Cr$_{3}$S$_{4}$, 2D form / LDA / ΔH$_{f}$ -0.66 eV atom⁻¹
Ga$_{6}$Te$_{3}$SeS$_{2}$, 2D form / HSE06@PBE / computed band gap 2.25 eV